formula, system, functional, nearest surface Ru distance from adsorbate O [Å], nearest surface Ru distance from adsorbate C [Å], d_max(O-C) within the adsorbate [Å], O-H bond length of the adsorbed species [Å]
CO-precovered Ru(0001) (5.9 CO per nm²) with adsorbed COOH, A = 1.02 nm², rev-vdW-DF2, 2.13, 2.06, 1.32, 0.99